According to r2SCAN, FeMo2S4 in C2/c, no. 15 has a largest principal effective mass of holes of 3.07 m₀, a splitting between the top two valence bands at the VBM of 0.17 eV, a smallest vertical gap to the next band up among states near the conduction band edge of 0.00 eV, a minimum splitting between the top two valence bands near the VBM of 0.05 eV, a splitting between the spin-up and spin-down conduction band minima of 0.00 eV and an absolute VBM offset between spin channels of 0.00 eV.
According to r2SCAN, ScHgH in P4/nmm, no. 129 has a line resistivity at 8 nm linewidth and 300 K (square cross-section, r2SCAN) of 64.1 μΩ·cm.
According to r2SCAN+rVV10, ZrTi2S6 in C2/m, no. 12 has a heat of formation of -1.59 eV/atom.
At the r2SCAN level, Tl2TeO3 in Cm, no. 8 shows a heat of formation of -0.94 eV/atom.
According to r2SCAN with spin-orbit coupling, tetragonal TlSe has a signed inversion gap at the r2SCAN level (positive if normal, negative if inverted) of 1.33 eV.
At the HSE06 level, K2Sc2As2O7 in P-3m1, no. 164 shows a computed Eg^dir of 5.49 eV.
According to HSE06, KNa2BN2 in I4/mmm, no. 139 has an atomic volume of 15.3 Å^3/atom.
According to r2SCAN, Ba(BH4)I in R3m, no. 160 has a highest effective piezoelectric constant e33 along any direction of 0.36 C/m2, a maximum longitudinal piezoelectric strain coefficient d of 26.9 pC/N, a peak longitudinal piezo voltage constant g of 381.9 mV m/N, an orientation-optimized shear piezoelectric coefficient of 29.8 pC/N, a piezoelectric d coefficient for hydrostatic loading of 4.3 pC/N and a maximum longitudinal thickness-mode coupling k_t² of 8.3 %.